Simulation summary

We ran DD-PBE0 on HSE06 geometries on the C_N–H_i complex in BN (space group #216) (charge -1, spin 1/2, about Cs symmetry, nucleus: N with 1 H at 1.04 Å and 3 B at 1.53 Å, 2.38 Å from the atom with the most spin) (remark: this charge is never the stable one; the sign means little, as η is near 1) and found that its ¹⁴N NQCC is 0.38 MHz. When B on Ga's site next to Ca on Ga's site in wurtzite GaN (space group P63mc) (charge 0, spin 1/2, about Cs symmetry, nucleus: N with 4 Ga at 1.94 to 1.95 Å, 2.99 Å from the atom with the most spin, mean of 2 alike) is calculated with r²SCAN on HSE06 geometries (remark: the sign means little, as η is near 1), the ¹⁴N NQCC is -0.12 MHz. When the Mg_Al–Mg_Al complex in wurtzite AlN (charge 0, spin 1, about Cs symmetry, nucleus: N with 2 Al at 1.87 Å and 2 Mg at 2.02 to 2.19 Å, with the most spin) is calculated with r²SCAN on HSE06 geometries, the ¹⁴N NQCC is 5.39 MHz and the Voronoi spin population of the atom is 0.651 electrons. We ran DD-PBE0 on HSE06 geometries on the Al_Si–Si_N complex in β-N4Si3 (charge +1, spin 1/2, on the N site with 3 Si at a mean 1.73 Å, about C1 symmetry, nucleus: N with 2 Si at 1.70 to 1.71 Å and 1 Al at 1.78 Å, 2.94 Å from the atom with the most spin) (remark: this charge is never the stable one; the sign means little, as η is near 1) and found that its ¹⁴N NQCC is 1.25 MHz.